Simulation summary

Formula, Symmetry, System, Theory, Remark, Result
InP (indium phosphide), -, "cadmium dopant on an indium site (CdIn), charge -1", GGA-PBEsol, -, nearest-neighbor Cd–P distance (4 P atoms) 2.54 angstrom; force constant k of the Cd–P stretch (4 nearest P atoms) 4.4 eV/Å²
wurtzite ZnO, P63mc, Cl on O's site, DD-RSH-CAM + a hydrogenic model with r²SCAN's band mass, the host's gap may be too wide; this method missed its lab check, (0/1+) thermodynamic transition level above the valence band edge 3.91 eV; (0/1+) thermodynamic transition level below the conduction band edge 0.03 eV
Mo_3 on clean GaN(101̄0), -, unreacted with the surface, r²SCAN+rVV10, this method missed its lab check; rests on an intact structure that is metastable against reacting with the surface, energy of the heaped or upright form less the flat-lying form 1.01 eV
[RuO₂F₂(OH)]⁻ in aqueous solution, -, "trigonal bipyramidal, triplet", ωB97M-V/SMD//B3LYP-D4 with no outer waters, -, smallest Wiberg bond order among the Ru–F bonds 0.40; highest Wiberg bond index (WBI) between Ru and F 0.41; WBI(Ru–O_oxo) 1.48; Ru-OH bond order (Wiberg) 0.68
Al on In's site with added H near the interface of amorphous Al2O3 on amorphous In3GaZn2O8, -, 0.1 Å into the amorphous Al2O3 from interface 1, HISS, one site in one model; one charge is only metastable; the glass itself may hold the carrier; includes a wider rearrangement of the stack; the same calculation in HSE06 missed its lab check, defect level (+1/-1) above E_V of a-In₃GaZn₂O₈ 4.03 eV
H-terminated Si₀.₅Ge₀.₅(100)-(2×1) (one H per dimer atom) after adsorption of 3.3 O atoms/nm², -, 1.23 nm² cell, r²SCAN+rVV10, "a rebuilt layer, which a real surface needn't reach; from a provisional projection; one random arrangement of the alloy", "pre-modification mean ICOHP of intact back-bonds to Ge and Si at surface Si sites that receive 1 added O -5.42 eV; mean ICOHP of the retained back-bonds between surface Si bound to 1 newly introduced O and its Ge and Si neighbours, following modification -5.61 eV"
bond scission of adsorbed CH₃N that gives CH₃* and N* on molybdenum (321), -, -, rev-vdW-DF2, -, C-N bond length in the transition state (breaking bond) 1.95 angstrom; magnitude of the TS imaginary frequency with the slab atoms held fixed 593 cm-1; transition-state net Bader charge of the adsorbate -1.17 e; zero-point energy correction to the forward activation energy -0.11 eV
gas-phase reaction Rh(Me-amd)(CO)2 → Rh(Me-amd)(CO) + CO, -, "Me-amd: N,N'-dimethylacetamidinate", PBE0-D3(BJ), not checked against measurements, reaction enthalpy Δ_rH at T = 298 K 225.5 kJ/mol; entropy of reaction at 298 K and 1 bar 157 J/(mol K)
Ta single atom on free-standing 1L 1H-MoS₂ with three S column vacancies about one ring, -, -, rev-vdW-DF2 on r²SCAN+rVV10 geometries, not checked against measurements; leaving the opening costs more, cross-layer diffusion barrier starting at the landing site 2.16 eV; barrier to cross the sheet from its most stable binding site 2.11 eV
a-In-Zn-O (cation ratio In:Zn = 5:1), -, "60 In atoms, defect-free, quenched sample 2", r²SCAN, not checked against measurements; a learned potential made the glass, "initial-state In 1s core-electron binding energy (CEBE) relative to the mean of all In atoms, averaged across the 31 with bonds to 5 O 0.06 eV; initial-state In 1s core-electron binding energy (CEBE) relative to the mean of all In atoms, averaged across the 28 with bonds to 6 O -0.06 eV"
"Al-doped Si₃Ge (P-4m2, 1.04% of Si sites substituted, 3.8×10²⁰ cm⁻³)", -, "ordered alloy, periodic array of neutral dopants, site beside 2 Si and 2 Ge, at the undoped r2SCAN lattice, site symmetry mm2", r²SCAN, "not checked against measurements; another form is close in energy, and other methods may prefer it", "SOC-induced change in E_VBM − E_F (undoped host, rigid-band approximation, same hole concentration) 0.036 eV"
F_i in an m-ZrO₂(010) stack with TiN(001) electrodes on both sides, -, "1.9 Å from the electrode's outer plane at interface 1, 9.2×10¹³ per cm²", r²SCAN, one site in one model; the defect moves or rebonds away from this site; only its sign was checked against measurements, ΔSBH for electrons (positive = increase in effective work function) 0.07 eV
interstitial H in amorphous InGaZnO4 (cooled at 270 K/ps), -, 168-atom sample no. 3, DD-PBE0 + transition-state theory with r²SCAN prefactors, "a learned potential made the glass; the activation energy is too high, to judge by measurements", log10 of the defect diffusion coefficient in cm²/s for charge state +1 at 100 °C -22.6; log10 of the defect diffusion coefficient in cm²/s for charge state +1 at 200 °C -18.0; log10 of the defect diffusion coefficient in cm²/s for charge state +1 at 300 °C -15.1; log10 of the defect diffusion coefficient in cm²/s for charge state +1 at 400 °C -13.0
YAG (YAG), -, magnesium dopant on an yttrium site (MgY), r²SCAN with HSE06 band edges, a further charge may be stable; this method missed its lab check, most positive stable charge state 1 e; lowest stable defect charge state -1 e
gas-phase reaction Zr(NMe2)3(NEt2) → Zr(NHEt)(NMe2)3 + C2H4, -, -, ωB97M(2)//PBE0-D3(BJ), not checked against measurements, "ΔH^‡(298 K), single step 272.1 kJ/mol"
removal of one chlorine atom from an isolated TaHCl₃ molecule to leave TaHCl₂, -, -, CCSD(T)//ωB97X-D3(BJ), not checked against measurements, bond dissociation energy D_0 4.53 eV